Calculated properties

crystal	symmetry	case	method	remark	surface formation energy [J m-2]
Al₂Ga₃PSb₄(112̄0) surface	R3m, no. 160	6.4-Å-thick slab	AM05	doubtful: it includes the strain energy of another functional's geometry	0.56
intermetallic WPt₅Cu₄(110) surface	P4/mmm, no. 123	7.8-Å-thick slab	r2SCAN	-	2.18
TaNiB (tantalum nickel boride)	Cmcm, no. 63	(001) face, 6.1-Å-thick slab	CHGNet 0.3.0 (machine-learned potential)	-	2.14
Ti2WSi2	P4/mbm	(100) surface, 9.7 Å film	PET-MAD-S 1.6 (machine-learned potential)	-	2.85
Ti₅Ge (titanium germanide)	Cmmm, no. 65	(100) face, 5.8-Å-thick slab	r2SCAN	-	1.81
UPAs	P4/nmm	(100) surface, 3.8 Å film	r2SCAN	doubtful: it includes the strain energy of another functional's geometry	1.19
TlAg₂AsS₄(010) surface	I222, no. 23	13.6-Å-thick slab	r²SCAN+SOC	doubtful: it includes the strain energy of another functional's geometry	0.19
AgCdInS₃ (silver cadmium indium sulfide)	Cm, no. 8	(010) face, 8.1-Å-thick slab	HSE06	-	0.35
K₂SrZn₂S₄ (potassium strontium zinc sulfide)	C2/m, no. 12	(010) face, 4.0-Å-thick slab	PBEsol	-	0.38
Sr₂MgRhO₆ (strontium magnesium rhodium oxide)	I4/m, no. 87	(100) face, 5.5-Å-thick slab	MACE-MPA-0 (machine-learned potential)	not the ground state	1.00
LiSn₃BiTe₅ (lithium tin bismuth telluride)	R3m, no. 160	(112̄0) face, 4.4-Å-thick slab	PBEsol	-	0.26
FrAuSe (francium gold selenide)	Cmcm, no. 63	(100) face, 7.3-Å-thick slab	PBEsol	-	0.14
intermetallic Ni₂AuSn₄(112̄0) surface	R3̄m, no. 166	6.3-Å-thick slab	PBEsol	-	0.97
YIr4Ge6	I-42m	(001) surface, 8.9 Å film	rev-vdW-DF2	doubtful: it includes the strain energy of another functional's geometry	1.30
WTiO₄ (tungsten titanium oxide)	I4₁md, no. 109	(110) face, 11.9-Å-thick slab	HSE06	doubtful: it includes the strain energy of another functional's geometry	0.62
U2Ir2Sn	P4/mbm	(100) surface, 3.8 Å film	BEEF-vdW	doubtful: it includes the strain energy of another functional's geometry	1.60
anti-B-sesquioxide-type Mg3N2	C2/m	(100) surface, 15.3 Å film	PBEsol	-	1.52
intermetallic NbRh₄Al₅(110) surface	P4/mmm, no. 123	6.3-Å-thick slab	r²SCAN+D3(BJ)	doubtful: it includes the strain energy of another functional's geometry	2.47
In3Al2PAs4	Imm2	(100) surface, 8.3 Å film	SevenNet-0 (machine-learned potential)	-	0.47
NbPd2	I4/mmm	(110) surface, 9.4 Å film	SevenNet-l3i5 (machine-learned potential)	-	1.26
CaRbCO₃F(112̄0) surface	P6̄m2, no. 187	7.7-Å-thick slab	SevenNet-0 (machine-learned potential)	-	0.41
BaCoO₃ (barium cobalt oxide)	Cmcm, no. 63	(100) face, 8.5-Å-thick slab	PET-OMat-S (machine-learned potential)	-	0.54
YIr4Ga6	I-42m	(001) surface, 9.2 Å film	PBEsol	-	1.75
ScIn₃GaN₅ (scandium indium gallium nitride)	R3m, no. 160	(112̄0) face, 5.2-Å-thick slab	r2SCAN	-	1.59
intermetallic Ti₃Ni₂(110) surface	P4/mmm, no. 123	8.4-Å-thick slab	r²SCAN+rVV10	-	1.95
intermetallic Zr₂NiCu(010) surface	P2₁/m, no. 11	6.2-Å-thick slab	BLYP	doubtful: it includes the strain energy of another functional's geometry	1.56
CaP₄ (calcium phosphide)	P2₁/c, no. 14	(010) face, 12.9-Å-thick slab	r²SCAN+D3(BJ)-ATM	-	0.93
intermetallic Ni₂AuCu(100) surface	I4̄m2, no. 119	7.3-Å-thick slab	HSE06	doubtful: it includes the strain energy of another functional's geometry	0.98
AuTlS₂ (gold thallium sulfide)	P4/mbm, no. 127	(100) face, 3.7-Å-thick slab	vdW-DF3-opt2	-	0.32
Ti2RuNi2Al5	P4/mmm	(110) surface, 8.2 Å film	r2SCAN	-	1.88
BaNCOI(001) surface	Pnma, no. 62	17.7-Å-thick slab	HSE12s	doubtful: it includes the strain energy of another functional's geometry	0.29
Li4CuNBr2	Immm	(100) surface, 9.1 Å film	PET-OMAD-S (machine-learned potential)	-	0.83